formula & symmetry & theory & remark & result \\
\hline
Pd$_6$In$_2$P & P-62m, hexagonal & r2SCAN & - & number of electrons in occupied 4d states per Pd atom 9.3; centre of gravity of the occupied Pd 4d states with respect to the Fermi energy -2.93 eV; number of electrons in occupied 5s states per In atom 1.1; centre of gravity of the occupied In 5s states with respect to the Fermi energy -6.17 eV; number of electrons in occupied 5p states per In atom 2.0; centre of gravity of the occupied In 5p states with respect to the Fermi energy -3.27 eV \\
C$_{16}$H$_{13}$ClO$_2$ & P2$_1$, monoclinic & r2SCAN & - & band gap E$_g$ neglecting spin-orbit coupling (r2SCAN) 2.18 eV \\
Sc$_2$Co$_3$Al$_9$ & Cmcm, orthorhombic & r2SCAN & - & unscreened free-carrier plasma energy ħω_p 2.94 eV; minimum unscreened plasma energy over polarizations 2.28 eV; position of the lowest plasmon resonance 17.00 eV; opaque-surface solar absorptance α$_{sol}$ 48 %; visible light transmission (VLT) through a 10 nm film 19 %; spectral width of the indefinite-permittivity range 0.00 eV \\
ZrTi2Ni3PdAs4 & Pm & r2SCAN & - & product of resistivity and electron mean free path along the least favourable axis 167 ×10⁻¹⁶ Ω m² \\
KCdAsO$_4$ & R-3, rhombohedral & r2SCAN & - & G 22.1 GPa; E-modulus 58.9 GPa; lateral contraction ratio ν 0.33; mass density 4.04 g/cc; bulk modulus 59.4 GPa; universal elastic anisotropy index 0.62 \\
CsKAs$_2$P & Fmmm, orthorhombic & r2SCAN+rVV10 & - & unsigned quadrupole coupling constant (QCC) of K 1.71 MHz; highest zero-field quadrupole resonance frequency of the K nuclei 0.855 MHz; principal component of the electric field gradient at the arsenic site -19.7 ×10²¹ V/m²; asymmetry parameter of the electric field gradient at As 0.61; unsigned quadrupole coupling constant (QCC) of As 148 MHz; highest zero-field quadrupole resonance frequency of the As nuclei 78.5 MHz \\
In$_2$ZrF$_{11}$ & Ibam, orthorhombic & r2SCAN & - & conduction-band density-of-states effective mass 14 m0; effective density of states in the conduction band at 300 K 1.3e+21 cm^-3; energy separation to the next conduction band of the same spin 0.00 eV; energy offset to the CBM of the other spin channel 4.39 eV; hole effective mass 12 m0; hole density-of-states effective mass 5.7 m0 \\
Cs2MnAuCl6 & I4/mmm & r2SCAN+U+rVV10 & - & calculated minimum direct energy gap 0.67 eV; calculated E$_g$ (with SOC) 0.57 eV \\
TaPd12Cu6 & R-3 & r2SCAN & - & minimum Pd–Cu interatomic distance 2.66 angstrom; minimum Ta–Pd interatomic distance 2.73 angstrom \\
BaNi3As3 & Pm-3n & r2SCAN & - & asymmetry parameter of the electric field gradient at As 0.00; unsigned quadrupole coupling constant (QCC) of As 27.3 MHz; highest zero-field quadrupole resonance frequency of the As nuclei 13.7 MHz \\
LaLuO$_3$ (lanthanum lutetium oxide) & Pnma, orthorhombic & r2SCAN shifted to the HSE06 gap & - & threshold energy for direct absorption of 1 per micrometer 6.44 eV; calculated E$_{onset}$ − E$_g$ 0.08 eV; threshold energy for direct absorption of 10 per micrometer 6.68 eV; 589 nm absorption coefficient due to k-conserving transitions 0.00 per μm; limiting efficiency of a 0.5-micrometre-thick solar cell based on the direct absorption spectrum 0.0 % \\
SrCeBr$_6$ & C2/m, monoclinic & r2SCAN+rVV10 shifted to the HSE06 gap & - & RI at 589 nm (along b) 2.08; principal refractive index at 589 nm (axis inclined 39° to c) 2.10; n (λ = 589 nm, E at 23° to a) 2.13 \\
KAgScCl5 & C2/c & r2SCAN + spin-orbit coupling & - & spin splitting ΔE$_{VB}$ 0.00 meV; linear-in-k valence-band spin-splitting parameter 0.00 eV Å; SOC-induced conduction-band spin splitting 0.00 meV; CB spin-splitting coefficient α 0.00 eV Å \\
GaY₄CTe & Cmcm & r2SCAN & - & principal component of the electric field gradient at the gallium site -2.76 ×10²¹ V/m²; asymmetry parameter of the electric field gradient at Ga 0.13; unsigned quadrupole coupling constant (QCC) of Ga 11.4 MHz; highest zero-field quadrupole resonance frequency of the Ga nuclei 5.73 MHz; principal component of the electric field gradient at the carbon site 0.96 ×10²¹ V/m²; asymmetry parameter of the electric field gradient at C 0.06 \\
Rb$_2$Re$_3$S$_6$ & C2/c, monoclinic & HSE06 & - & calculated minimum direct energy gap 2.22 eV; calculated E$_g$ (with SOC) 2.16 eV; calculated min. direct gap (incl. SOC) 2.16 eV \\
Ni$_4$CuZn & Cmmm, orthorhombic & r2SCAN & - & Bader volume averaged over Ni sites 11.0 Å³; Bader volume averaged over Cu sites 11.2 Å³; Bader volume averaged over Zn sites 10.8 Å³ \\
Cs4CdSb2 & R-3m & r2SCAN+rVV10 & - & calculated E$_g$ 1.03 eV \\
Nd(OH)$_2$Cl (neodymium dihydroxychloride) & P2$_1$/m, monoclinic & r2SCAN & 4f levels left out & pressure coefficient of the band gap dE_g/dP 10.6 meV/GPa; calculated dE_g/d ln V -0.60 eV; calculated derivative of the smallest direct gap with respect to ln V -0.60 eV; bulk modulus 57.2 GPa \\
CH$_8$CuN$_2$O$_5$P$_2$ & C2/c, monoclinic & r2SCAN+rVV10 & - & c-axis hole mass m$_h$,c 1.8 m0; b-axis hole effective mass 4.5 m0 \\
Tl$_6$PbCl$_8$ & R-3, rhombohedral & HSE06 & - & calculated minimum direct energy gap 4.12 eV; calculated E$_g$ (with SOC) 3.62 eV; calculated min. direct gap (incl. SOC) 3.67 eV \\
CsRbS & P4/nmm & r2SCAN + spin-orbit coupling & - & spin splitting ΔE$_{VB}$ 0.00 meV; linear-in-k valence-band spin-splitting parameter 0.00 eV Å; SOC-induced conduction-band spin splitting 0.00 meV; CB spin-splitting coefficient α 0.00 eV Å \\
Y6GeSb2Se3 & C2/m & r2SCAN+rVV10 & - & average volume per atom 26.0 Å³/atom \\
Pt$_4$Sn & I4/m, tetragonal & r2SCAN & - & Pt–Pt nearest-neighbor distance 2.77 angstrom; minimum Pt–Sn interatomic distance 2.81 angstrom \\
K$_3$NdTb$_2$Te$_6$ & C2/m, monoclinic & r2SCAN+rVV10 & - & ΔE$_f$ -1.67 eV per atom \\
TlSrSeBr & R3m, rhombohedral & r2SCAN+rVV10 & - & E(VB) − E(VB−1) 0.50 eV \\
NaTlBr2 & R-3m & r2SCAN+rVV10 & - & E(VB) − E(VB−1) 1.03 eV \\
MgIn$_9$Ga$_2$ & P4/mmm, tetragonal & r2SCAN & - & volume-normalised absorption cross-section of a small spherical particle in water over 400–700 nm 3.2 μm²/μm³; volume-normalised absorption cross-section of a small spherical particle in water over 700–1350 nm 0.90 μm²/μm³ \\
Y$_6$C$_4$Te & Cmcm, orthorhombic & r2SCAN & - & calculated E$_g$ 0.00 eV \\
Fr$_2$CrI$_4$ & I4/mmm, tetragonal & r2SCAN+U+rVV10 & - & ΔE$_f$ -1.24 eV per atom \\
LaAg & Pnma, orthorhombic & r2SCAN & - & DOS at the Fermi level 0.62 per eV per atom \\
Ba$_2$OSe & I-42d, tetragonal & r2SCAN+rVV10 & - & unsigned quadrupole coupling constant (QCC) of O 0.440 MHz; highest zero-field quadrupole resonance frequency of the O nuclei 0.132 MHz; principal component of the electric field gradient at the selenium site 4.28 ×10²¹ V/m²; asymmetry parameter of the electric field gradient at Se 0.00 \\
CrFe$_2$Pd$_9$ & P4/mmm, tetragonal & r2SCAN & - & DOS at the Fermi level 0.78 per eV per atom \\